CuAlTeS in Cc / r²SCAN+SOC / undoped Seebeck coefficient at 900 K in the density-of-states scattering model -616 μV/K
In<sub>2</sub>TeSe<sub>2</sub> in No. 109 / r²SCAN+rVV10 / 1D u<sub>rms</sub>(In) at 298 K 0.151 Å / 1D u<sub>rms</sub>(Te) at 298 K 0.195 Å / 1D u<sub>rms</sub>(Se) at 298 K 0.147 Å
trimanganese carbide (Mn<sub>3</sub>C) in No. 62 / DFT-r2SCAN / axial thermal expansivity (1/a)(da/dT) at room temperature 13.4 ppm/K / coefficient of linear thermal expansion (CLTE) parallel to b at room temperature 9.5 ppm/K / c-axis CTE at room temperature 12.3 ppm/K [measured: linear thermal expansion coefficient = 7 10⁻⁶/K]
lanthanum scandate (LaScO<sub>3</sub>) in No. 167 / DFT-r2SCAN (remark: has imaginary modes) / phonon ω<sub>min</sub> (imaginary modes negative) -42 cm⁻¹ / maximum phonon wavenumber 697 cm⁻¹